Calculated properties

When the v_O-Hf_La associate in A-type La2O3 (charge -2, spin 3/2, on the O site with 4 La at a mean 2.39 Å, about C3v symmetry, nucleus: La with 6 O at 2.39 to 2.97 Å, with the most spin, mean of 3 alike) is calculated with PBEsol on HSE06 geometries (remark: hardly checked against measurements for such a metal; the ground state is unsure; the orbital term is left out, and may be large; the isotropic part lacks core polarization), the A_iso(¹³⁹La) is 47.4 MHz and the anisotropic ¹³⁹La hyperfine coupling constant b (A∥ = a + 2b) is 5.39 MHz.